DFT results

| Compound | Functional | Remark | Result |
|---|---|---|---|
| cubic Co₂MnSi(211)/tetragonal CdAs₂(100) interface | r2SCAN+rVV10 | this method failed a lab check: work of separation | interface separation energy 2.32 J m⁻² |
| amorphous Si₀.₈Mg₀.₂O₁.₈/GaN | r2SCAN with hybrid band edges | a learned potential made the glass; this method failed a lab check: barrier for electrons | electron tunneling barrier 3.749 eV |
| Fm-3m NiSi2(110) on Pnma YScO3(100) | r2SCAN+rVV10 with HSE06 band edges | this method failed a lab check: a barrier's change between two metals on one substrate | n-type SBH 2.11 eV; p-type SBH 4.19 eV |
| cubic Rb₃AuO(110) covered by cubic ScPd₃(110) | r2SCAN+rVV10 with HSE06 band edges | this method failed a lab check: a barrier's change between two metals on one substrate | n-type SBH -0.25 eV; p-type SBH 1.22 eV |
| ZrSi₂ in contact with Si(110), with Sb segregated at the interface | r2SCAN with HSE06 band edges | this method failed its lab check | n-type SBH 0.35 eV; p-type SBH 0.77 eV |
| interface of β-AlInₓGa₁₋ₓO₃ (x = 0.25) with β-Al₀.₇₅In₀.₅Ga₀.₇₅O₃ on a (010) β-Ga₂O₃ substrate | a dielectric-dependent hybrid + SOC | - | CBO (β-Al₀.₇₅In₀.₅Ga₀.₇₅O₃ relative to β-AlIn₀.₂₅Ga₀.₇₅O₃) -0.661 eV; calculated energy gap of β-AlIn₀.₂₅Ga₀.₇₅O₃ 5.733 eV; calculated energy gap of β-Al₀.₇₅In₀.₅Ga₀.₇₅O₃ 4.960 eV |
| cubic BP(110)/cubic GaN(110) | r2SCAN+rVV10 | - | VBO (BP relative to GaN) 1.86 eV |
| interface of PbHfₓSn₁₋ₓO₃ (x = 0.25) with KTaₓNb₁₋ₓO₃ (x = 0.25) on a (001) KTa₀.₂₅Nb₀.₇₅O₃ substrate | a dielectric-dependent hybrid + SOC | this method failed a lab check: barrier for electrons | CBO (KTa₀.₂₅Nb₀.₇₅O₃ relative to PbHf₀.₂₅Sn₀.₇₅O₃) -0.834 eV |